DFT results

We ran HSE06 on Fe_{Al} in Al₂CuNi (Fm3̄m, #225) (1 out of 16) (remark: doubtful: it includes the strain energy of another functional's geometry) and found that its substitutional energy is 1.0 eV.

We ran LDA on W_{Ta} in TaHfC₂ (R3̄m, #166) (1 out of 7) (remark: doubtful: it includes the strain energy of another functional's geometry) and found that its substitutional energy is 1.5 eV.

When F_{O} (site 4 of 8) in V₂WNbO₈ (Cm, #8) (1 out of 24) is calculated with r²SCAN+rVV10 (remark: doubtful: it includes the strain energy of another functional's geometry), the substitutional energy is 0.2 eV.

We ran PET-OMat-S (machine-learned potential) on Ag_{Pd} in CuAuPdSc (I4̄m2, #119) (1 out of 8) and found that its substitutional energy is 1.2 eV.

We ran LDA on Zn substituting for In in In2AlTe4 (I-42m) (1 in 8) and found that its substitutional energy is -0.7 eV.

We ran PET-OMat-S (machine-learned potential) on Zr_{W} (next to 8 W) in W₅V₃ (Im3̄m, #229) (1 out of 20) and found that its substitutional energy is 1.4 eV.

We ran HSE06 on P_{N} (site 1 of 3) in Nb₃ZrCN₃ (P3m1, #156) (1 out of 12) and found that its substitutional energy is 2.9 eV.

When Sn_{Al} (next to 6 Al, 3 Ta and 3 Zr) in Al₂Ta₃Zr₃C₄ (P3m1, #156) (1 out of 6) is calculated with HSE06, the substitutional energy is -0.2 eV.

When Ga_{Si} (site 4 of 5) in ordered Ge₀.₁₂₅Si₀.₈₇₅ (Pmma, #51) (1 out of 28) is calculated with PET-OMAD-S (machine-learned potential), the substitutional energy is 0.3 eV.

We ran r²SCAN+D3(BJ)-ATM on N_{C} in rock-salt niobium carbide (Fm3̄m, #225) (1 out of 27) (remark: doubtful) and found that its substitutional energy is -1.2 eV.

When F_{O} in pyrite-type iridium oxide (1 out of 16) is calculated with r²SCAN+D3(BJ)-ATM, the substitutional energy is 0.0 eV.

We ran OFR2 on I_{Te} (6-fold site) in Sb₈Te₃ (C2/m, #12) (1 out of 9) (remark: doubtful: it includes the strain energy of another functional's geometry) and found that its substitutional energy is 0.2 eV.